First-principles data

With r2SCAN meta-GGA, we obtain for Zr$_2$ON$_2$ (P1) a number of electrons in occupied 4d states per Zr atom of 1.9, a Zr 4d-band center vs. VBM (occupied states) of -3.14 eV, a number of electrons in occupied 2p states per O atom of 5.0, an O 2p-band center vs. VBM (occupied states) of -3.81 eV, a number of electrons in occupied 2p states per N atom of 4.2 and a N 2p-band center vs. VBM (occupied states) of -2.08 eV.